r²SCAN gives the (120) orthorhombic KNbO$_{2}$F$_{2}$ surface in Pbcm a specific surface energy of 0.4 J/m2. r2SCAN+rVV10 gives the (100) orthorhombic NaInSb$_{4}$ surface in F222 a specific surface energy of 0.3 J/m2. r2SCAN+rVV10 predicts that the (001) surface of NO2F in Cc has a specific surface energy of 0.1 J/m2. r²SCAN predicts that the (2-1-11) surface of SrBi2O6 in P-31m has a specific surface energy of 0.8 J/m2. r2SCAN+rVV10 gives the (010) orthorhombic W$_{5}$Mo surface in Cmmm a specific surface energy of 3.8 J/m2. r²SCAN gives the (100) cubic HfZr$_{2}$N$_{4}$ surface in Fd$\bar{3}$m a specific surface energy of 1.2 J/m2. r²SCAN gives the (0001) trigonal AgInP$_{4}$S$_{6}$ surface in P3 (remark: perhaps lowered by a distortion) a specific surface energy of 0.0 J/m2. r²SCAN gives the (111) surface of Ca2Ge7O16 in P-4b2 a specific surface energy of 1.3 J/m2. PBEsol gives the (0001) rhombohedral ScNb$_{2}$MoC$_{3}$H surface in R3m a specific surface energy of 1.8 J/m2. r²SCAN gives the (102) tetragonal LaThRu$_{2}$As$_{2}$O$_{2}$ surface in P4mm a specific surface energy of 1.3 J/m2. r²SCAN predicts that the (107) tetragonal Hf$_{3}$Zr$_{3}$Cu$_{2}$Au surface in I4mm has a specific surface energy of 1.9 J/m2. r²SCAN gives the (10$\bar{1}$3) hexagonal CaGeSeO$_{6}$ surface in P$\bar{6}$c2 a specific surface energy of 1.0 J/m2. r²SCAN gives the (130) orthorhombic Ca$_{3}$Sc$_{4}$O$_{8}$ surface in Cmcm a specific surface energy of 1.0 J/m2. r²SCAN predicts that the (112) orthorhombic BaPd$_{3}$Sb$_{4}$ surface in Cmcm has a specific surface energy of 0.5 J/m2. r²SCAN predicts that the (111) orthorhombic Hg$_{2}$AuPO$_{4}$ surface in Pbam has a specific surface energy of 0.6 J/m2. r²SCAN predicts that the (10-11) surface of YHfTaO6 in P312 has a specific surface energy of 1.1 J/m2. r²SCAN gives the (0001) rhombohedral CaY$_{2}$ReIrH$_{12}$ surface in R3m (remark: may be polar) a specific surface energy of 1.0 J/m2. r²SCAN predicts that the (01$\bar{1}$2) rhombohedral SrMg$_{2}$Mo$_{3}$O$_{12}$ surface in R$\bar{3}$c (remark: perhaps lowered by a distortion) has a specific surface energy of 0.5 J/m2. r²SCAN predicts that the (100) tetragonal BaCaTl$_{6}$ surface in P4/mmm has a specific surface energy of 0.4 J/m2. r2SCAN+rVV10 predicts that the (11-20) surface of BaY3(O2)F9 in P-6m2 (remark: perhaps lowered by a distortion) has a specific surface energy of 0.8 J/m2. r²SCAN gives the (103) surface of CaRhIr in P4122 a specific surface energy of 1.7 J/m2. PBEsol predicts that the (101) surface of Ba6SrBi3F8 in P4/mmm has a specific surface energy of 0.5 J/m2. r²SCAN gives the (10-10) surface of Tl4(TeO3)3 in P31 (remark: perhaps lowered by a distortion) a specific surface energy of 0.2 J/m2. r²SCAN predicts that the (001) surface of Y3Ni2B2N3 in I4/mmm (no spin) has a specific surface energy of 1.2 J/m2.